## BiCaCuTe3 in P2_1/m, monoclinic
DFT-PBEsol results
average distance from the Ca site to its 10 nearest neighbors: 3.303 Å

## CaRuCdH6 in Cm
DFT-r2SCAN results
average distance from the Ca site to its 10 nearest neighbors: 2.472 Å